TaSn2 [P6422], (0001) surface, 12.3 Å film by HSEsol+SOC → workfunction 4.34 eV
Ca2Cu2Sn [C2/c, #15] by r²SCAN → average DOS within approximately ±0.4 eV of the Fermi level 0.347 states/eV per atom
AlCo2W [P4/mmm, #123], (110)-oriented surface, 7.6 Å thin film by LDA → workfunction 4.99 eV
L11 CuPt by HISS → average DOS within approximately ±0.4 eV of the Fermi level 0.342 states/eV per atom
HfZrSn2Se8, sheet by vdW-DF3-opt2 → E_form -0.71 eV atom⁻¹
AuCaGa [C2/m, #12], (100)-oriented surface, 7.7 Å thin film by HSEsol → average DOS within approximately ±0.2 eV of the Fermi level 0.497 states/eV per atom
TiZn6Zr5 [Cmmm, #65], (010)-oriented surface, 6.9 Å thin film by BEEF-vdW (remark: doubtful: it includes the strain energy of another functional's geometry) → γ_surf 1.71 J/m2
As2BaHf [R-3m, #166], (11-20)-oriented surface, 6.0 Å thin film by r²SCAN → nearest-neighbor distance averaged over all atoms 2.788 Å, z_max − z_min of the slab's atomic positions 4.820 Å, min. internuclear distance 2.593 Å
Ru4IrCo5 [P3m1] by MACE-MPA-0 (machine-learned potential) → bulk modulus B0 264 GPa
CoO6ReSr2 [P2_1/c, #14], (010)-oriented surface, 8.3 Å thin film by r2SCAN+rVV10 (remark: not the ground state; doubtful) → magnetization M 0.27 μ_B/atom
AgInMg2Se4 [I-42m, #121] by optB88-vdW → bulk modulus B0 48 GPa
AlGeLa [P6_3/mmc, #194], neutral vacancy on the La sublattice (VLa) (site 2 of 2), 48-atom supercell by GGA-PBEsol → average DOS within approximately ±0.4 eV of the Fermi level 0.333 states/eV per atom
MnV4W3 [P4/mmm, #123], (110)-oriented surface, 6.4 Å thin film by GGA-PBEsol → average DOS within approximately ±0.2 eV of the Fermi level 1.167 states/eV per atom
PtPd4Cu4 [I4/mmm] by r²SCAN → calculated E_gap 0.00 eV
Hf6In2N [P-3m1, #164], (0001)-oriented surface, 5.1 Å thin film by HSE (remark: doubtful: it includes the strain energy of another functional's geometry) → γ_surf 1.79 J/m2
ordered Ga0.75Al0.25P0.75Sb0.25 [R3m, #160] by GGA-PBEsol (remark: without LO-TO splitting) → highest phonon wavenumber at q = 0 (without LO–TO splitting) 426 1/cm
LaPSc [I4/mmm, #139], Mg dopant on a Sc site (MgSc), 1 in every 10 substituted by r2SCAN+SOC → average DOS within approximately ±0.4 eV of the Fermi level 1.027 states/eV per atom
Au4Ag7Sb [C2/m], (100) surface, 13.0 Å film by HSE → average DOS within approximately ±0.2 eV of the Fermi level 0.223 states/eV per atom
H2Cd2O3, neutral H vacancy in a sheet, 28-atom cell, from the pure elements by HSE (remark: doubtful: it includes the strain energy of another functional's geometry) → E_f 3.09 eV
Co3NiPd4 [P-6m2, #187] by LDA (remark: doubtful: it includes the strain energy of another functional's geometry) → E_form 0.23 eV atom⁻¹
Cl2O2Pb2Sr [C2/m, #12], 2D sheet, 2-layer by rVV10 → cleaving energy 0.40 J/m2
Al4Fe5Si [P4/mmm, #123] by HSE → average DOS within approximately ±0.2 eV of the Fermi level 0.139 states/eV per atom, spin polarisation near the Fermi level -9.99 %, largest local spin magnetic moment μ_spin 1.306 Bohr magnetons
Ta5Ti2 [I4/mmm, #139], (100)-oriented surface, 8.2 Å thin film by r²SCAN → workfunction 3.61 eV
Sr3Ni4Sb4 [I-42m], neutral Sb-on-Ni antisite, 33-atom cell by HSE → average DOS within approximately ±0.4 eV of the Fermi level 0.419 states/eV per atom